Computed values

| Crystal | Case | Functional | Remark | Trap energy ET − EV for the +2/+1 transition, with respect to the a-In3GaZn2O8 valence band [eV] |
|---|---|---|---|---|
| interstitial oxygen near the interface between amorphous HfO2 and the underlying amorphous In3GaZn2O8 | 1.8 Å into the amorphous In3GaZn2O8 from interface 1, bonded to 1 Hf + 1 In + 1 O at charge +2, bonded to 2 Hf + 1 Zn at charge -2 | TASK | one site in one model; one charge is only metastable; its depth differs with its charge; the same calculation in HSE06 missed its lab check | -1.66 |
| an O vacancy with added S near the interface of amorphous Al2O3 on amorphous In3GaZn2O8 | 0.4 Å into the amorphous In3GaZn2O8 from interface 1 | TASK | one site in one model; a metastable level in HSE06; the glass itself may hold the carrier; includes a wider rearrangement of the stack; the same calculation in HSE06 missed its lab check | 0.98 |